Simulation summary

## wurtzite-type AlN with zinc substituted on 12.5% and silicon on 12.5% of the cation sites, unstressed, one Al36Zn6Si6N48 SQS, +P to −P along the lowest unconstrained path located, 48 f.u. switched
r2SCAN+rVV10 results
volume per cation site (TS): 21.20 Å3
ratio of lattice constants c/a at the transition state: 1.629
calculated band gap (at the transition state): 3.0 eV

## Pca21-phase Hf0.5Zr0.5O2 doped with 3.12% Y and 3.12% Ga (cation-site basis) and containing 1.56% compensating O vacancies (O-site basis), unstressed, one Hf15Zr15YGaO63 SQS, +P to −P along the lowest unconstrained path located, 32 f.u. switched
r2SCAN+rVV10 results
volume per cation site (TS): 33.57 Å3
calculated band gap (at the transition state): 4.3 eV

## antipolar orthorhombic Pbca HfO2 with a barium cation fraction of 3.12% and a compensating oxygen-vacancy concentration of 1.56% of O sites, epitaxially strained to the (111) plane of the polar phase at -3% biaxial strain, in its own lowest-energy orientation, single Hf31BaO63 SQS
r2SCAN+rVV10 results
V per cation: 32.20 Å3
in-plane film stress, averaged over the two in-plane directions (tensile > 0): -11.7 GPa

## lanthanum and niobium co-doped HfO2, monoclinic P21/c polymorph, 6.25% and 6.25% of cation sites respectively, epitaxially strained to the (001) plane of the polar phase at +2% biaxial strain, in its own lowest-energy orientation, single Hf28La2Nb2O64 SQS
r2SCAN+rVV10 results
V per cation: 35.14 Å3
in-plane film stress, averaged over the two in-plane directions (tensile > 0): 0.0 GPa

## rock salt-type GaN:Zn,Nb (4.17% Zn, 2.08% Nb, relative to all cations), fully relaxed, single Ga45Zn2NbN48 SQS
r2SCAN+rVV10 results
V per cation: 18.82 Å3

## HfO2 (polar orthorhombic Pca2₁) doped with Sr on 3.12% of the cation sublattice and charge-balanced by vacancies on 1.56% of O sites, (001) epitaxial film, biaxial strain of -1%, alloy modelled by one Hf31SrO63 SQS, spatially uniform switching by oxygen transit through the metal planes, via Pbcm
r2SCAN+rVV10 results
volume per cation site (TS): 32.48 Å3
calculated band gap (at the transition state): 3.9 eV

## strontium-doped wurtzite ZnO (4.17% of cation sites), fully relaxed, single Zn46Sr2O48 SQS
r2SCAN+rVV10 results
V per cation: 23.95 Å3
c-to-a ratio: 1.605
⟨u⟩: 0.3808

## Hf0.5Zr0.5O2 (polar orthorhombic Pca2₁) doped with Mg on 3.12% of the cation sublattice and charge-balanced by vacancies on 1.56% of O sites, (111) film, 0% epitaxial strain, one Zr16Hf15MgO63 SQS supercell
r2SCAN+rVV10 results
V per cation: 33.54 Å3
mean anion polar displacement (fluorite reference): 0.272 Å
in-plane film stress, averaged over the two in-plane directions (tensile > 0): 0.4 GPa

## Ga,Nb-codoped polar orthorhombic ZrO2 (Pca2₁) with 6.25% Ga and 6.25% Nb on the cation sites, stress-free, one SQS (Zr28Ga2Nb2O64), homogeneous switching, polar layers become spacers and spacers become polar
r2SCAN+rVV10 results
remark: the band's highest image may be no saddle; another path to the same state is lower
volume per cation site (TS): 35.94 Å3
calculated band gap (at the transition state): 4.0 eV

## wurtzite AlN with Ga on 4.17% of the cation sites and La on 4.17% of the cation sites, stress-free, one quasi-random Al44Ga2La2N48 cell
r2SCAN+rVV10 results
V per cation: 21.55 Å3
c-to-a ratio: 1.604
⟨u⟩: 0.3816

## monoclinic (P21/c) HfO2 with Ti on 6.25% of the cation sites, clamped to the polar phase's (111) plane at -2% biaxial strain, in its own lowest orientation, one quasi-random Hf30Ti2O64 cell
r2SCAN+rVV10 results
remark: the monoclinic phase is strongly distorted
V per cation: 33.88 Å3
in-plane film stress, averaged over the two in-plane directions (tensile > 0): -4.0 GPa

## scandium-doped wurtzite GaN (37.5% of cation sites), fully relaxed, single Ga30Sc18N48 SQS
r2SCAN+rVV10 results
V per cation: 24.70 Å3
c-to-a ratio: 1.566
⟨u⟩: 0.3877

## Sc-doped wurtzite AlN (16.7% of cations replaced), dopants in full columns along [0001], mechanically free, Al40Sc8N48 cell, homogeneous polarity inversion along the layered hexagonal pathway
r2SCAN+rVV10 results
volume per cation site (TS): 20.71 Å3
ratio of lattice constants c/a at the transition state: 1.286
calculated band gap (at the transition state): 2.2 eV

## layered hexagonal AlN alloyed with Gd (33.3% of the cation sublattice), flat layers imposed, fully relaxed, single Al32Gd16N48 SQS
r2SCAN+rVV10 results
V per cation: 25.13 Å3
c-to-a ratio: 1.322

## wurtzite GaN with Gd on 33.3% of the cation sites, stress-free, one quasi-random Ga32Gd16N48 cell, lowest unconstrained path found for polarization reversal in 48 formula units
r2SCAN+rVV10 results
remark: 4f levels left out
volume per cation site (TS): 27.42 Å3
ratio of lattice constants c/a at the transition state: 1.619
calculated band gap (at the transition state): 1.8 eV

## antipolar orthorhombic Pbca ZrO2 with a calcium cation fraction of 3.12% and a compensating oxygen-vacancy concentration of 1.56% of O sites, epitaxially strained to the (001) plane of the polar phase at +3% biaxial strain, in its own lowest-energy orientation, single Zr31CaO63 SQS
r2SCAN+rVV10 results
V per cation: 34.84 Å3
in-plane film stress, averaged over the two in-plane directions (tensile > 0): 9.5 GPa